First-principles data

Q: What does HSE06 give for AgSnSbSe3 (Pmn21)?
A: The calculated least direct gap is 1.44 eV.

Q: What does PBE give for B2 CaCd (wavelength: 250, thickness: 10)?
A: The chroma C* is 5, the share of sunlight that a flat surface absorbs is 32 %, the share of daylight that a film 10 nm thick passes is 37 % and the width of the hyperbolic range of photon energy is 0.00 eV.

Task: estimate the r2SCAN+rVV10 result for TlPbOF (Pmc21).
Answer: volume 20.0 Å³ per atom

Task: estimate the PBEsol result for LuYAu2 (Fm-3m).
Answer: volume 21.7 Å³ per atom